According to r2SCAN+SOC, the (110) surface of ScHfZn2 [Fm-3m] (9.3 Å film) (remark: doubtful: it includes the strain energy of another functional's geometry) has a surface energy per unit area of 1.6 J/m^2.
According to HSE12+SOC, the (11-20) facet of Ga2PSb [P3m1] (film 6.1 angstroms in thickness) has a calculated E_gap of 1.3 eV.
According to GGA-PBEsol, the (010) facet of GeNiTa2 [P21/m] (film 7.2 angstroms in thickness) has a calculated E_gap of 0.0 eV.
At the PET-OMAD-S (machine-learned potential) level, a neutral Ag vacancy in YAg4Al8 [C2/m] (26-atom cell, from the pure elements) shows a formation energy E_f of 0.6 eV.
According to vdW-DF-cx, the (010) facet of BaN3W [C2/m] (film 3.9 angstroms in thickness) has an ionization potential of 2.5 eV.
At the r²SCAN level, barium at the rubidium position (Ba_Rb) in F4O2Rb2Te [I4/m] (substituted fraction x = 1/8) shows an a of 5.947 Å, a c-axis length of 9.653 Å, a mean dopant–neighbour distance over the 8 closest atoms of 2.823 Å and a relative change in volume per atom of -1.010 %.
At the MS0 level, CaCuLaNi [Amm2] shows a D(E) averaged from about 0.2 eV below to about 0.2 eV above EF of 0.719 states/eV per atom and an average Fermi velocity of 3.613 10⁵ m/s.
At the HISS level, niobium at the tungsten position (Nb_W) in Cr2VW [P4/mmm] (substituted fraction x = 1/8) shows a D(E) averaged from about 0.4 eV below to about 0.4 eV above EF of 0.504 states/eV per atom.
According to rVV10, S4Te2VZr2 [Cm] has a D(E) averaged from about 0.4 eV below to about 0.4 eV above EF of 0.474 states/eV per atom, an electron spin polarization in an energy window around EF of 61.94 % and a maximum site-projected spin moment of 1.223 μB.
At the GGA-PBEsol level, the (110) facet of CoNi2Zn [P4/mmm] (film 7.1 angstroms in thickness) shows a net magnetic moment μ of 0.6 Bohr magnetons per atom.
At the r²SCAN level, a (100) film of AgAlO2 (about 11 Å thick, with Cu for the outermost Ag) shows an EA of 4.0 eV.
At the HSE level, Ge3Mn4Si [R3] shows a calculated E_gap of 0.0 eV.